tetragonal (P42/nmc) ZrO2 with Fe on 6.25% of the cation sites and compensating vacancies on 1.56% of the O sites, stress-free, one quasi-random Zr30Fe2O63 cell | DFT (PBEsol) (remark: the same calculation in r2SCAN+rVV10 missed its lab check) | total energy difference with respect to the polar Pca2_1 polymorph: 4.5 meV per formula unit
scandium and tantalum co-doped Hf0.5Zr0.5O2, monoclinic P21/c polymorph, 12.5% and 12.5% of cation sites respectively, fully relaxed, single Hf12Zr12Sc4Ta4O64 SQS | HSE06 on r2SCAN+rVV10 geometries (remark: not checked against measurements) | total energy difference with respect to the polar Pca2_1 polymorph: -66.1 meV per formula unit
tetragonal (P42/nmc) HfO2 with Ce on 18.8% of the cation sites, stress-free, one quasi-random Hf26Ce6O64 cell | r2SCAN meta-GGA (remark: the same calculation in r2SCAN+rVV10 missed its lab check; the tetragonal cell is distorted, and is tetragonal only on average) | total energy difference with respect to the polar Pca2_1 polymorph: 19.4 meV per formula unit
neodymium-doped HfO2, monoclinic P21/c polymorph, 12.5% cation-site substitution, 3.12% of O sites vacant as compensation, fully relaxed, single Hf28Nd4O62 SQS | r2SCAN+rVV10 (remark: not checked against measurements; the polar phase is strongly distorted) | total energy difference with respect to the polar Pca2_1 polymorph: -10.3 meV per formula unit
tetragonal (P42/nmc) ZrO2 with Sc on 6.25% of the cation sites, compensating vacancies on 1.56% of the O sites and uncompensated vacancies on 1.56% of the O sites, stress-free, one quasi-random Zr30Sc2O62 cell | r2SCAN meta-GGA (remark: the same calculation in r2SCAN+rVV10 missed its lab check) | total energy difference with respect to the polar Pca2_1 polymorph: 10.5 meV per formula unit
gallium and tantalum co-doped ZrO2, monoclinic P21/c polymorph, 3.12% and 3.12% of cation sites respectively, fully relaxed, single Zr30GaTaO64 SQS | HSE06 on r2SCAN+rVV10 geometries (remark: not checked against measurements) | total energy difference with respect to the polar Pca2_1 polymorph: -61.4 meV per formula unit
Pbca Hf0.5Zr0.5O2 with 6.25% Sn cation-site substitution and 1.56% uncompensated O-site vacancies, fully relaxed, single Hf15Zr15Sn2O63 SQS | HSE06 on r2SCAN+rVV10 geometries (remark: not checked against measurements) | total energy difference with respect to the polar Pca2_1 polymorph: -3.2 meV per formula unit
P21/c monoclinic Hf0.5Zr0.5O2 with 6.25% Ga and 6.25% Sc cation-site substitution and 3.12% compensating O-site vacancies, fully relaxed, single Hf14Zr14Ga2Sc2O62 SQS | r2SCAN+rVV10 (remark: not checked against measurements; a more distorted form of the stress-free polar phase is lower) | total energy difference with respect to the polar Pca2_1 polymorph: -38.0 meV per formula unit
non-polar Pbcn phase of Hf0.5Zr0.5O2 with 3.12% of the cations replaced by Zn and 1.56% of the O sites vacant for charge compensation, fully relaxed, single Zr16Hf15ZnO63 SQS | r2SCAN meta-GGA (remark: not checked against measurements) | total energy difference with respect to the polar Pca2_1 polymorph: 60.9 meV per formula unit
Ta,N-codoped monoclinic Hf0.5Zr0.5O2 (P21/c) with Ta on 6.25% of cation sites and N on 3.12% of anion sites, fully relaxed, single Hf15Zr15Ta2O62N2 SQS | r2SCAN meta-GGA (remark: not checked against measurements) | total energy difference with respect to the polar Pca2_1 polymorph: -62.3 meV per formula unit
tetragonal (P42/nmc) Hf0.75Zr0.25O2 with uncompensated O vacancies on 1.56% of the O sites, fully relaxed, single Hf24Zr8O63 SQS | r2SCAN+rVV10 (remark: this method missed its lab check) | total energy difference with respect to the polar Pca2_1 polymorph: 64.2 meV per formula unit
Hf0.25Zr0.75O2 in the antipolar orthorhombic Pbca structure with a non-compensated O vacancy content of 3.12% (per O site), fully relaxed, single Zr24Hf8O62 SQS | r2SCAN+rVV10 (remark: not checked against measurements) | total energy difference with respect to the polar Pca2_1 polymorph: -17.6 meV per formula unit
antipolar orthorhombic (Pbca) ZrO2 with La on 3.12% of the cation sites, Gd on 3.12% of the cation sites and compensating vacancies on 1.56% of the O sites, stress-free, one quasi-random Zr30LaGdO63 cell | r2SCAN+rVV10 (remark: not checked against measurements) | total energy difference with respect to the polar Pca2_1 polymorph: -12.0 meV per formula unit
antipolar orthorhombic (Pbca) Hf0.5Zr0.5O2 with La on 12.5% of the cation sites, Ce on 6.25% of the cation sites and compensating vacancies on 3.12% of the O sites, stress-free, one quasi-random Hf13Zr13La4Ce2O62 cell | DFT-LDA (remark: not checked against measurements; the polar phase is strongly distorted; the antipolar phase is strongly distorted) | total energy difference with respect to the polar Pca2_1 polymorph: 2.8 meV per formula unit
P21/c Hf0.25Zr0.75O2, fully relaxed, single Zr24Hf8O64 SQS | r2SCAN meta-GGA (remark: not checked against measurements) | total energy difference with respect to the polar Pca2_1 polymorph: -52.9 meV per formula unit
tetragonal (P42/nmc) HfO2 doped with Al on 6.25% of the cation sites, with compensating vacancies on 1.56% and uncompensated vacancies on 1.56% of the O sites, fully relaxed, single Hf30Al2O62 SQS | HSE06 on r2SCAN+rVV10 geometries (remark: the same calculation in r2SCAN+rVV10 missed its lab check; the tetragonal cell is distorted, and is tetragonal only on average) | total energy difference with respect to the polar Pca2_1 polymorph: 25.1 meV per formula unit